According to DFT-r2SCAN, Dion–Jacobson RbCa2Nb3O10 has a shear modulus μ of 34 GPa and a Young's modulus of 92 GPa.
According to r2SCAN+rVV10 with the gap of G₀W₀@r2SCAN, with independent particles, Pb2As3O6Br (P2_1/m) (gap: G0W0, wavelength: 248, period: 100, width: 30, height: 150) has a film RI at 248 nm of 2.48 and an optical constant k of the film at 248 nm of 0.01.
According to r2SCAN with the coupling to phonons, KAg3Al2 (Cmcm) has an electronic specific heat coefficient γ calculated with r2SCAN of 3.81 mJ/(mol K²).
At the HSEsol level, ordered ZnSn0.5Ge0.5Sb2 (I-4) shows an atomic volume of 29 Å³ per atom.
At the DD-RSH-CAM with spin-orbit coupling level, Tl2WO4 (C2) shows a calculated band-gap energy of 4.7 eV.
According to DFT-HSE06, CdBe4Te5 (I-4) has a ΔE_f of -0.5 eV per atom.
At the Pollmann-Büttner model on r2SCAN+rVV10, with the ions' screening level, tetragonal SiS2 shows a direct-exciton E_B with ionic screening included of 0.1029 eV and a direct exciton radius a_X (lattice polarisation included) of 10.0 Å.
According to DFT-r2SCAN, Ca3Fe2Zr2SiO12 (I4_1/acd) has a ΔE_f of -3.1 eV per atom.
At the time-dependent r2SCAN level, CaTcO3 (Pnma) shows a position of the main maximum of −Im(1/ε) in TD-DFT of 35.1 eV.
At the r2SCANh level, SrMg3SiN4 (I4_1/a) shows an optical permittivity ε_opt of 4.47, a min ω_opt(Γ) of 50 1/cm and a maximum zone-center phonon frequency with LO-TO splitting of 875 1/cm.
According to r2SCAN's bands fitted to HSE06's (with spin-orbit coupling), ordered Ga0.5Al0.5Sb (R3m) has an energy gap E_g of the band structure used, at the HSE06+SOC level of 0.81 eV.
At the Boltzmann equation in r2SCAN, with Hf's mass set to 45 level, Hf7B6CN2 (Cmmm) (temperature: 300, mass of: Hf, mass: 45.0) shows a mean phonon Γ/ω at 300 K (r2SCAN BTE, atomic mass of one species altered) of 0.43 %, a relative coherence contribution to the lattice thermal conductivity at 300 K (BTE, r2SCAN, one element's mass changed) of 1.14 %, a Γ_4ph/Γ_total of heat-carrying phonons at 300 K (r2SCAN, BTE, mass of one element changed) of 3.2 % and a phonon mean free path at 50% cumulative lattice thermal conductivity at 300 K (BTE, r2SCAN, one element's mass changed) of 77.0 nm.
At the DFT-HSE06 level, Cs2PdBi2 (Cmcm) shows a calculated minimum direct band gap of 1.30 eV.
At the r2SCAN+rVV10 level, GdGaCl (P-3m1) shows a calculated band-gap energy of 0.0 eV.
At the DFT-r2SCAN level, ThAl4Si2 (Cmmm) shows a shear modulus μ of 38 GPa and a Young's modulus of 102 GPa.
According to DFT-r2SCAN, Ca3ScPd4 (P4/mmm) has a phonon-limited resistivity at 300 K along the most conductive direction (r2SCAN, with any spin-orbit correction) of 10.19 μΩ cm.
According to DFT-HSE06, Sc4C3 (I-43d) has a calculated band-gap energy of 1.0 eV.
At the r2SCAN+U level, Fe21O23 (P1) shows a largest site-resolved magnetic moment of 3.94 μ_B, a J_s of 0.00 T and an E(lowest non-FM order) − E(FM) of -45 meV per magnetic atom.
According to DFT-r2SCAN, the (0001) surface of Bi2Si3O9 (P63/m) has an ionization potential of 4.8 eV.
At the DFT-r2SCAN level, Ho6Tl2C (Fm-3m) shows a D_calc of 10.31 g/cc, a formation energy with respect to competing phases of 25 meV/atom and a N(E_F) of 0.60 per eV per atom.
At the r2SCAN, for the best-conducting or the mean polarisation level, MgAl7 (Fm-3m) (wavelength: 555, thickness: 10) shows an energy of the first plasmon for the polarisation of highest conductivity or averaged over polarisations of 15.61 eV.
At the r2SCAN+rVV10 level, Al2TeS2 (I4_1md) shows an atomic volume of 25 Å³ per atom.
At the r2SCAN+rVV10 level, CIPS (CuInP2S6) (Cc) shows an atomic volume of 21 Å³ per atom.
At the optB86b-vdW level, PdBr (R-3m) shows a magnetic moment of 0.0 μB/atom.